{"formula": "Ag2BeSnSe4", "sg": "I-42m", "xc": "r²SCAN with spin–orbit coupling", "remark": "The undoped crystal's own electrons and holes change the coefficient by 10 μV/K or more up to 10¹⁸ per cm³ at 300 K, up to 10¹⁹ at 600 K and up to 10²⁰ at 900 K, and the second set's often at heavier doping and lower temperature too. Those values, of which some even have their sign reversed, hang on the gap, and on giving electrons and holes the same relaxation time. r2SCAN usually makes a gap too narrow. HSE06 gives these bands a gap of 0.64 eV", "undoped Seebeck coefficient (300 K) [μV/K]": -192, "undoped Seebeck coefficient (600 K) [μV/K]": -106, "undoped Seebeck coefficient (900 K) [μV/K]": -98}